Computed values

YNiAu (C2/m, #12) by r2SCAN meta-GGA → 11 component of the elastic stiffness tensor in Voigt notation 139 GPa, 12 component of the elastic stiffness tensor in Voigt notation 88.0 GPa, 13 component of the elastic stiffness tensor in Voigt notation 89.5 GPa, 22 component of the elastic stiffness tensor in Voigt notation 156 GPa, 23 component of the elastic stiffness tensor in Voigt notation 108 GPa, 33 component of the elastic stiffness tensor in Voigt notation 147 GPa